Calculated properties

Task: estimate the TASK result for a Ga vacancy with added 2 H near the interface of Al2O3 on As-terminated In0.5Ga0.5As(001) (5.4 Å deep in In0.5Ga0.5As, interface 1, top As-terminated In0.5Ga0.5As(001)/Al2O3 interface) (remark: one site in one model; one charge is only metastable; the same calculation in HSE06 missed its lab check).
Answer: trap energy ET − EV for the +1/0 transition, with respect to the In0.5Ga0.5As valence band -0.24 eV, trap energy ET − EV for the +1/-1 transition, with respect to the In0.5Ga0.5As valence band -0.16 eV and trap energy ET − EV for the 0/-1 transition, with respect to the In0.5Ga0.5As valence band -0.09 eV